Compound; Symmetry; System; Method; Spin polarization near E_F [%]; Highest spin moment of any atom [Bohr magnetons]; Uniaxial stress (tension positive) [GPa]
Co₂CaO₆; P3̄1m; ε_[112̄0] = +1.5%, uniaxial; DFT-r2SCAN; -100; 1.096; 2.356